DFT (PBEsol) gives adsorbed atomic C on the (110) surface of RuAl (Pm-3m) (unreconstructed, with the step along [1-11], on the vicinal (5 4 -1) surface with terraces 10.9 Å wide, one C per 10.3 Å of step, with C in the terrace's middle, bonded to 2 Ru of the terrace) a Δz above the unrelaxed top layer of the terrace of 1.12 angstrom and a shortest C-Ru interatomic distance of 1.84 angstrom.